We ran vdW-DF2 on NMe3 adsorbed on bare Co(0001) (coverage 1.19 per nm², intact) (remark: the same calculation in r2SCAN+rVV10 missed its lab check) and found that its adsorption energy (negative if bound) is -0.70 eV. When an O vacancy in amorphous In-Zn oxide (In:Zn = 1:3) (153-atom sample no. 3) is calculated with HSE06 (relaxed in HSE06) (remark: a learned potential made the glass; not checked against measurements; the RPA puts such levels lower in energy), the E_CBM − ε(+2/0), each charge state in its own ground-state site is -0.44 eV. When an N atom (in F2N; bonded to 2 F, and to C of the surface) of reacted NF3 (split into CH3F2N (with CH3 from the slab, with no bond to the surface) and F (on Si)) on trimethylsilylated α-cristobalite SiO2(101) (2.4 OSiMe3/nm², 2.4 OH/nm²) (coverage 0.61 per nm²) is calculated with PBEsol ΔSCF on r²SCAN+rVV10 geometries (remark: not checked against measurements; one of several forms of this termination; other products may be lower; less sure, as electrons probably drifted into a level that the hole pulls down), the N 1s binding energy shift relative to N bonded to 3 F in gas-phase NF3 is -5.35 eV. When an O atom (neighbours Zn at 1.93 Å (which has 4 O), Zn at 1.95 Å (4 O), In at 2.09 Å (4 O); 2.31 Å from the defect) at an O vacancy (charge +1; the missing O was bonded to 1 In, 1 Ga and 2 Zn; nearest metals Zn at 1.9 Å, Ga at 2.0 Å, In at 2.5 Å, Zn at 2.9 Å and Ga at 3.7 Å) in a-InGaZnO4 (cooling rate 3 K/ps) is calculated with r2SCAN (remark: not checked against measurements; a learned potential made the glass; this form is never the stable one in HSE06), the ¹⁷O isotropic hyperfine coupling constant is -35.8 MHz, the smallest-magnitude principal value of the ¹⁷O hyperfine tensor is -24.6 MHz, the principal value of A(¹⁷O) with the second-largest magnitude is -24.8 MHz and the largest-magnitude principal value of the ¹⁷O hyperfine tensor is -58.0 MHz. When a Ga atom (bonded to 5 O; to 4 O without the defect; 2.49 Å from the defect) at interstitial H (charge +1; as a hydroxyl; nearest metals Ga at 2.4 Å, Ga at 2.5 Å, Ga at 2.5 Å, Ga at 2.7 Å and Ga at 2.8 Å) in glassy Ga2O3 is calculated with r2SCAN (remark: not checked against measurements; a learned potential made the glass; without the cell's charged background, about 0.2 eV higher per unit of positive charge; with the core hole its sign may differ), the initial-state gallium 1s core-electron binding energy minus its mean value in the film without defects is -0.26 eV and the initial-state gallium 1s core-electron binding energy minus that of the same atom without the defect is -0.16 eV. When the gas-phase electron-impact dissociative ionization e + CCl2I2 → CClI2⁺ + Cl + 2e is calculated with ωB97M-V//ωB97X-D3(BJ), the 0 K thermochemical threshold energy is 10.52 eV. We ran r2SCAN on sulfur at the coincidence-lattice interface between Mo(110) and bcc Ta(110) (substituting on the most open Mo site, one solute atom per 0.63 nm², matched at 9:8 surface cells, rotated by 19.5°, Ta strained by 1.1% and 1.1%) (remark: not checked against measurements; an idealized interface, with no sites tried inside the Ta; an atom of the conductor has entered the other material) and found that its segregation energy ΔE_seg from a bulk Mo substitutional site (negative if bound) is -2.40 eV. We ran r²SCAN on r²SCAN+rVV10 geometries on a surface Ti atom (bonded to 7 Si, and to N of the adsorbate; level with the adsorbate-free surface's top heavy atom) beside intact adsorbed NH2 on clean C54 TiSi2(001) surface (coverage 0.64 per nm²) (remark: the thin slab distorts; the surface is metastable, as it has a lower form) and found that its Q_Bader of Ti (ground state) is 1.30 e and its Ti Bader charge (core-hole state, incl. hole charge) is 0.90 e. When a Cl atom (bonded to Si) of intact adsorbed SiHCl3 on pristine RuAl(110) (coverage 1.00 per nm²) is calculated with r²SCAN on r²SCAN+rVV10 geometries (remark: at best metastable, as a reacted form is lower; the hole is probably overscreened in this small cell; a charge-transfer final state, so the main line may lie higher), the Cl Bader charge (core-hole state, incl. hole charge) is -0.10 e and the change in adsorbate Bader electron population from the ground state to the core-hole state (overestimates electron transfer) is 0.67. We ran harmonic transition-state theory on RPBE//rev-vdW-DF2 on NHNH* → NHN* + H* on the Mo/N-terminated β-Mo2N(001) surface and found that its base-10 logarithm of the forward reaction rate constant in s⁻¹ at 200 °C is 3.0, its base-10 logarithm of the forward reaction rate constant in s⁻¹ at 300 °C is 4.8, its base-10 logarithm of the forward reaction rate constant in s⁻¹ at 400 °C is 6.1, its common logarithm of the rate constant of the back reaction in s⁻¹ per site, at 300 °C and unit coverages is 2.8 and its log10 of the reactive sticking probability at 300 °C is 0.0. When HF on anatase TiO2(101) after fluorination to 5.2 terminal and 5.2 bridging F per nm² (coverage 0.86 per nm², intact) is calculated with RPA@PBEsol//r²SCAN+rVV10 (remark: not checked against measurements), the adsorption energy (negative if bound) is -0.16 eV. When an Al vacancy defect in α-aluminium oxide (#167) (charge +2, spin 3/2, about C1 symmetry, nucleus: O with 3 Al at 1.85 to 1.95 Å, 3.06 Å from the atom with the most spin) is calculated with HSE06 (remark: a lower, rearranged state exists; the state is in doubt), the PAW-sphere p spin population of the atom is 0.613 electrons. When a Si dangling bond (backed by three O) (charge 0; spin moment 1 μB; 5.9 Å into the amorphous SiO2 from the interface; nearest its centre are Si at 0.0 Å, O at 1.6 Å and O at 1.6 Å) in a stack of nitrided SiO2 film on the Si(001) substrate is calculated with PBEsol on HSE06 geometries (remark: atoms' shifts narrowly missed their lab check; one small model of the interface), the defect-induced ΔEB(O 1s) (initial state, averaged over 2 atoms 3.5 Å from the defect center) is -0.01 eV, the defect-induced ΔEB(O 1s) (initial state, averaged over 3 atoms 3.6 Å from the defect center) is -0.01 eV, the defect-induced initial-state O 1s CLS of a single atom at 3.7 Å from the centre of the defect is 0.00 eV, the defect-induced initial-state O 1s CLS of a single atom at 3.8 Å from the centre of the defect is -0.02 eV and the defect-induced ΔEB(O 1s) (initial state, averaged over 2 atoms 3.9 Å from the defect center) is 0.01 eV. When β-Si3N4(0001) (6.0 OH/nm², 6.0 NH/nm²) after F substitution of 2.0 OH/nm² (1.50 nm² cell) is calculated with r²SCAN+rVV10 (remark: from a provisional projection; the starting surface has a lower form), the pre-modification mean ICOHP of the back bonds to N that survive, at surface Si that becomes bonded to 1 added F is -8.18 eV and the mean ICOHP of the intact Si–N back bonds after modification, for surface Si bonded to 1 added F is -8.36 eV. When the reaction H* + H* → H2(g) (recombinative desorption) at the two atoms of one dimer (Si-H and Ge-H) on H-covered pseudomorphic Si0.5Ge0.5(001)-2×1 with the in-plane lattice of Si, film strain −2.0% (2.36 nm² cell) is calculated with r²SCAN+rVV10 (remark: this method missed its lab check on barriers; a higher saddle may lie on the way; one random arrangement of the alloy; other bonds change too; the surface rearranged as it relaxed), the Ea is 2.24 eV and the ΔE‡_rev (adsorbed products) is 0.52 eV. When the reaction Si-O + H2 → Si-H + H-O of one molecule with one Si-O bond in amorphous Si2N2O (at one 1.63 Å bond picked for a low transition state, with the attacked Si bonded to 3 O and 1 N, and the leaving O to 2 Si at an angle of 120° to the bond, with the molecule beside it, before it reacts) is calculated with r²SCAN+rVV10 (remark: a learned potential made the glass), the leaving-group distance d(Si–O_lg) at the attacked Si is 1.63 Å, the interatomic distance from the attacked Si center to the attacking H of the reacting molecule is 3.17 Å, the H–H separation between the attacking and transferring atoms of the molecule is 0.75 Å and the r(leaving O···transferred H) is 2.71 Å. We ran G₀W₀@r²SCAN + r²SCAN relaxation energies on an interstitial Ni atom in Al7InN8 (#8) (an ordered alloy) (remark: a lower state may be missing; less sure for a partly filled d or f shell; the host's gap may be too narrow; not converged with the cell's size; not checked against measurements) and found that its (+1/0) donor level above the valence band is 3.05 eV. We ran HSE06 on r²SCAN geometries on an O atom (bonded to 4 Zn at 1.94 to 1.99 Å) in a-InGaZnO (In:Ga:Zn = 3:1:2) (defect-free, quenched sample 3) (remark: such values missed their lab check; a learned potential made the glass; the sign means little, as η is near 1) and found that its ¹⁷O quadrupole coupling constant (C_Q) is 0.75 MHz. We ran r²SCAN-D4//ωB97X-D3(BJ) on the gas-phase ion-pair formation e⁻ + AsMe3 → AsMe2⁺ + CH3⁻ + e⁻ (remark: not checked against measurements) and found that its 0 K thermochemical threshold energy is 10.60 eV. When the reaction cyclo[CCH(O)CHCHCHCH2]* → cyclo[CCH(O)CHCHCHCH]* + H* on Rh(211) is calculated with harmonic transition-state theory on RPBE//rev-vdW-DF2, the base-10 logarithm of the forward reaction rate constant in s⁻¹ at 200 °C is 5.9, the base-10 logarithm of the forward reaction rate constant in s⁻¹ at 300 °C is 7.2, the base-10 logarithm of the forward reaction rate constant in s⁻¹ at 400 °C is 8.2 and the common logarithm of the rate constant of the back reaction in s⁻¹ per site, at 300 °C and unit coverages is 3.7. We ran r²SCAN+rVV10 on the added Cu atom (originally bonded to 3 Cu) carrying 2 HCOO on Cu(111) with a single adatom (1.37 nm² cell) (remark: a state may be metastable) and found that its atomic charge of Cu from Bader analysis is 0.55 e, its total Bader charge on the ligands is -1.35 e, its Δz(Cu), outward positive is 0.02 Å, its shortest bond length between the Cu atom and the surface is 2.39 Å and its number of bonds still linking the Cu atom to the surface is 3. We ran r²SCAN-D4//ωB97X-D3(BJ) on the gas-phase ion-pair formation e⁻ + GaMe3(NCMe) → GaMe3⁻ + MeCN⁺ + e⁻ (NCMe: acetonitrile) (remark: not checked against measurements) and found that its 0 K thermochemical threshold energy is 12.18 eV. When the activated complex in the gas-phase protolytic reaction between BBr3 and HI that yields BBr2I and HBr (singlet path) is calculated with ωB97X-D3(BJ), the forming H–Br bond length is 1.71 Å and the Mayer bond order of the incipient H···Br bond is 0.44. When an H atom (of a hydroxyl; nearest O at 1.005 and 1.63 Å; its O has Ga at 1.90 Å (which has 4 O), Zn at 1.99 Å (4 O), Zn at 2.19 Å (4 O)) at interstitial H (charge -1; as a hydroxyl; nearest metals Ga at 2.4 Å, Zn at 2.4 Å, Ga at 2.7 Å, Ga at 2.9 Å and Ga at 2.9 Å) in amorphous gallium zinc oxide with an atomic Ga:Zn ratio of 2:1 is calculated with LAK on r²SCAN geometries (remark: such values missed their lab check, which had only other elements; a learned potential made the glass; metals trap two of the electrons, and in HSE06 such forms are almost never as stable as charge +1; includes a lasting rearrangement of the glass), the ²H quadrupole coupling C_Q (eQV_zz/h) is 0.178 MHz and the asymmetry parameter η of the electric field gradient tensor is 0.04. We ran HISS on a-SiO2/a-InGaZnO4 interface with a nearby oxygen vacancy (5.9 Å into the amorphous SiO2 from interface 2, total charge 0, reaction: Si-Si + a free H atom → Si• + H-Si, or a bridge of H) (remark: one path at one site in one model; not checked against measurements) and found that its energy of the initial state relative to the neutral site alone and a free H atom is 0.03 eV and its energy of the transition state relative to the neutral site alone and a free H atom is 0.10 eV. We ran r2SCAN on an O atom (neighbours Zn at 1.99 Å (which has 4 O), Ga at 2.06 Å (5 O), In at 2.22 Å (5 O), In at 2.39 Å (4 O); 3.49 Å from the defect) at an O vacancy holding one H (charge 0; as H on metal; the missing O was bonded to 1 In, 1 Ga and 1 Zn; nearest metals Zn at 1.9 Å, In at 2.2 Å, Ga at 2.9 Å, Zn at 3.3 Å and Zn at 3.7 Å) in a-InGaZnO (In:Ga:Zn = 1:3:2) (remark: not checked against measurements; a learned potential made the glass; this form is never the stable one in HSE06) and found that its ¹⁷O isotropic hyperfine coupling constant is -45.5 MHz, its smallest-magnitude principal value of the ¹⁷O hyperfine tensor is -34.7 MHz, its principal value of A(¹⁷O) with the second-largest magnitude is -34.7 MHz and its largest-magnitude principal value of the ¹⁷O hyperfine tensor is -67.0 MHz. We ran r²SCAN+rVV10 on Gd-substituted wurtzite Al0.75Sc0.25N (4.17% cation-site substitution) (stress-free, one quasi-random Al34Sc12Gd2N48 cell, lowest unconstrained path found for polarization reversal in 48 formula units) (remark: 4f levels left out) and found that its saddle-point volume per cation site is 23.35 Å3, its c/a ratio at the transition state is 1.550 and its computed E_gap (at the transition state) is 3.11 eV. We ran RPBE on near-interface Si dangling bond (back bonds: 2 N, 1 O) in Si4O5N2 on Si(001) (4.1 Å into the amorphous Si4O5N2 from interface 1, total charge 0, reaction: Si-H + H2O → Si-OH + H2) (remark: one path at one site in one model; an end point may not be fully relaxed; not checked against measurements) and found that its initial-state energy relative to the isolated neutral passivated site and gas-phase H2O is 0.42 eV and its energy of the final configuration relative to an isolated uncharged passivated centre and one H2O molecule in vacuum is -1.68 eV. We ran RPBE on a coherent epitaxial Re film on Cu(111) (remark: the same calculation in r2SCAN+rVV10 missed its lab check on wetting) and found that its incremental formation energy per atom of layer 1 vs. unstrained bulk metal (negative values indicate wetting) is 1.03 eV, its incremental formation energy per atom of layer 2 vs. unstrained bulk metal is 0.32 eV, its incremental formation energy per atom of layer 3 vs. unstrained bulk metal is 0.42 eV, its surface energy change Δγ at 1 ML, with the film metal referenced to its bulk is 2.82 J/m², its Eb per atom at 1 ML vs. free atoms (positive = bound) is 6.02 eV and its ΔE_bury per atom (first ML beneath one substrate layer) is -0.07 eV. We ran PBE0-D3(BJ)/SMD//B3LYP-D4 on the hydrolysis of the Si–H bond of the silicon cluster model Si(SiH3)2F-H in water (3 further explicit waters, in pure water, associative path) (remark: this method missed its lab check) and found that its Gibbs free energy of association of the separated reactants into the reactant complex at 25 °C is 19.1 kJ/mol, its Gibbs free energy change for forming the intermediate adduct from the separated reactants at 25 °C is 63.0 kJ/mol, its Gibbs energy change from the separated reactants to transition state 2 (Si–H bond scission accompanied by hydrogen transfer) at 25 °C is 64.2 kJ/mol and its Gibbs free energy change from the separated reactants to the product complex at 25 °C is -57.6 kJ/mol. We ran HSE06-D3(BJ)//r²SCAN+rVV10 with a ωB97M-V cluster correction on the reaction SiH2Cl2(g) → SiH2Cl* + Cl* (dissociative adsorption) at the two atoms of the upper terrace's last dimer (bare Si and bare Si) on otherwise H-covered Si(001)-2×1 with rebonded SB steps (4.73 nm² cell) (remark: r2SCAN+rVV10 missed its lab check on barriers) and found that its transition-state energy relative to the adsorbed state is 0.09 eV, its apparent activation energy (TS relative to the separated reactants) is -0.32 eV, its activation energy for the back reaction is 2.09 eV and its max(Ej − Ei) over all states i and later states j of the reaction path is 0.09 eV. We ran rev-vdW-DF2 on TMGa/Mo(110) (clean surface) (coverage 0.89 per nm², intact) (remark: at best metastable, as a reacted form is lower in r2SCAN+rVV10) and found that its shortest Ga-Mo bond length between adsorbate and surface is 2.71 Å.